Ga2B2P3Sb (P1, No. 1) was studied in r2SCAN+rVV10, where its calculated widest gap near the Fermi level equals 0.640 eV and its calculated gap between filled and empty levels equals 0.640 eV.